DFT results

compound; case; theory; remark; result
unsupported (101) nanosheet comprising 6 cationic layers of t-HfO2 (P42/nmc); indexed with a 3.6 × 3.6 × 5.2 Å unit cell, 1×2 lateral cell, unpassivated faces, 2 Al at Hf sites plus 1 vacant O site per 89 Å² cell, dopants in the next-to-outermost cation layer; r²SCAN+rVV10; "not checked against measurements; the doped film is only metastable"; "mean change on doping in the bond vectors of cation layer 1 (counted from the face near the dopants) 0.48 Å; mean change on doping in the bond vectors of cation layer 2 (counted from the face near the dopants) 0.33 Å; mean change on doping in the bond vectors of cation layer 3 (counted from the face near the dopants) 0.17 Å; mean change on doping in the bond vectors of cation layer 4 (counted from the face near the dopants) 0.06 Å; mean change on doping in the bond vectors of cation layer 5 (counted from the face near the dopants) 0.03 Å; mean change on doping in the bond vectors of cation layer 6 (counted from the face near the dopants) 0.02 Å"
a free-standing (101) film of 6 cation layers cut from tetragonal (P42/nmc) Hf0.5Zr0.5O2; indexed on a 3.6 × 3.6 × 5.2 Å cell, Hf and Zr in alternate planes, bare, doped with 1 Mg for Hf and 1 O vacancy per 45 Å² cell, dopants in the middle layers; r²SCAN+rVV10; "not checked against measurements; includes the doped film's leaving its phase"; "mean change on doping in the bond vectors of cation layer 1 (counted from the surface, mean of both faces) 0.52 Å; mean change on doping in the bond vectors of cation layer 2 (counted from the surface, mean of both faces) 0.54 Å; mean change on doping in the bond vectors of cation layer 3 (counted from the surface, mean of both faces) 0.55 Å"